Relaxed structures from a DFT study of C on B's site next to interstitial H in BN (P63/mmc); at the measured lattice

They can include metastable forms, forms that only their symmetry keeps from distorting, and reference structures, such as a clean host or a free molecule. Many lattices were held, and may come from another functional. Learned potentials proposed many of the starting structures, and made any amorphous part.

A supercell with the defect (83 B, 1 C, 1 H and 84 N atoms), relaxed in r2SCAN:
169
Lattice="-8.764 6.5056 -6.661 -8.764 6.5056 6.661 8.764 6.5056 -6.661" pbc="T T T"
B -1.25 12.289 -11.655
N -1.252 13.736 -11.654
N 0 11.567 -11.644
B -1.257 9.375 -8.354
B 1.249 9.375 -8.353
N -0.004 10.098 -8.362
B -2.51 11.544 -8.355
B -0.004 11.544 -8.365
N -1.257 12.267 -8.364
B -1.257 13.713 -8.359
B -6.269 9.37 -8.305
B -3.764 9.374 -8.331
B 3.756 9.374 -8.33
N -5.017 10.096 -8.325
N -2.511 10.098 -8.35
N 2.503 10.098 -8.349
B -5.016 11.544 -8.331
N -6.268 12.271 -8.317
N -3.763 12.267 -8.344
B -6.27 13.719 -8.305
B -3.764 13.713 -8.342
N -5.016 14.438 -8.328
N -2.51 14.436 -8.35
B -5.017 15.883 -8.33
N -6.268 16.606 -8.327
N 0 11.566 -5.212
N -1.251 9.399 -5.083
N 1.252 9.399 -5.082
B -2.504 10.121 -5.066
B 0 10.118 -5.143
B 2.505 10.121 -5.065
N -2.503 11.567 -5.082
B -1.253 12.291 -5.142
N -1.251 13.734 -5.084
N -6.259 5.061 -4.991
N -3.755 5.061 -4.993
N -1.251 5.061 -5.003
N 1.252 5.061 -5.003
N 3.756 5.061 -4.995
N 6.26 5.061 -4.992
B -7.513 5.784 -4.994
B -5.008 5.784 -4.993
B -2.504 5.784 -5
B 0 5.784 -5.007
B 2.504 5.784 -5
B 5.009 5.784 -4.994
N -7.512 7.23 -4.993
N -5.007 7.23 -4.996
N -2.503 7.23 -5.01
N 0 7.23 -5.024
N 2.504 7.23 -5.009
N 5.008 7.23 -4.996
B -8.764 7.953 -4.992
B -6.26 7.953 -4.995
B -3.756 7.953 -5.01
B -1.252 7.952 -5.036
B 1.252 7.952 -5.036
B 3.756 7.953 -5.009
B 6.261 7.953 -4.995
N -8.764 9.399 -4.991
N -6.259 9.399 -4.996
N -3.755 9.398 -5.024
N 3.756 9.399 -5.023
B -10.016 10.122 -4.992
B -7.512 10.122 -4.992
B -5.008 10.121 -5.01
N -10.016 11.567 -4.991
N -7.511 11.567 -4.991
N -5.007 11.567 -5.009
B -8.764 12.29 -4.99
B -6.259 12.29 -4.996
B -3.756 12.29 -5.036
N -8.764 13.736 -4.988
N -6.259 13.735 -4.994
N -3.755 13.735 -5.024
B -10.016 14.459 -4.991
B -7.512 14.459 -4.99
B -5.008 14.459 -5.003
B -2.504 14.458 -5.038
N -10.016 15.904 -4.991
N -7.512 15.904 -4.99
N -5.007 15.904 -4.995
B -8.764 16.629 -4.993
B -6.26 16.627 -4.991
H -0.004 11.544 -3.079
C -0.004 11.545 -1.99
B -0.004 2.869 -1.663
N -3.755 3.591 -1.663
N -1.254 3.593 -1.657
N 1.246 3.593 -1.657
B -6.262 5.038 -1.694
B -3.756 5.038 -1.67
B -1.255 5.04 -1.653
B 1.246 5.04 -1.653
N -7.515 5.761 -1.704
N -5.009 5.761 -1.684
N -2.505 5.766 -1.657
B -7.515 7.207 -1.699
B -5.009 7.208 -1.683
N -8.768 7.931 -1.695
N -6.262 7.931 -1.69
N -3.757 7.932 -1.67
B -11.274 9.376 -1.678
B -8.768 9.377 -1.684
B -6.262 9.377 -1.68
B -3.756 9.378 -1.672
N -12.528 10.099 -1.666
N -10.021 10.099 -1.677
N -7.515 10.099 -1.678
N -5.008 10.1 -1.669
N -2.505 10.101 -1.668
B -10.023 11.545 -1.673
B -7.513 11.545 -1.673
N -11.278 12.267 -1.662
N -8.768 12.267 -1.675
N -6.258 12.267 -1.663
B -11.275 13.712 -1.667
B -8.768 13.712 -1.68
B -6.26 13.712 -1.666
N -12.529 14.434 -1.656
N -10.022 14.435 -1.682
N -7.514 14.435 -1.681
N -5.007 14.434 -1.655
B -2.502 2.865 -1.644
N -0.004 5.765 -1.645
B -2.503 7.214 -1.647
B -0.004 7.213 -1.62
N -1.251 7.942 -1.612
N 1.242 7.941 -1.61
B -1.249 9.392 -1.619
B 1.241 9.392 -1.617
N -0.004 10.124 -1.594
B -15.045 11.543 -1.62
B -12.533 11.544 -1.647
B -5.003 11.545 -1.648
B -2.491 11.543 -1.621
N -13.789 12.266 -1.614
N -3.747 12.267 -1.615
N -1.235 12.256 -1.596
B -13.782 13.71 -1.625
B -3.754 13.711 -1.625
B -1.245 13.7 -1.62
N -15.036 14.427 -1.614
N -2.5 14.427 -1.613
B -7.51 5.785 1.519
N -6.261 5.061 1.579
B -5.008 5.785 1.624
N -7.512 7.229 1.576
N -5.008 7.23 1.635
B -8.764 7.953 1.593
B -6.26 7.953 1.622
N -11.267 9.397 1.65
N -8.764 9.397 1.633
N -6.26 9.397 1.648
B -10.016 10.121 1.648
B -7.512 10.121 1.647
N -2.504 2.893 1.665
B -3.756 3.616 1.652
N -3.757 5.061 1.651
B -2.504 5.785 1.664
N -2.504 7.23 1.666
B -3.755 7.953 1.656
N -3.756 9.398 1.663
B -12.52 10.121 1.663
B -5.008 10.121 1.661
B -2.503 10.122 1.669
B -7.527 7.195 5.041
N -8.768 7.929 4.994
N -7.537 5.75 5.065
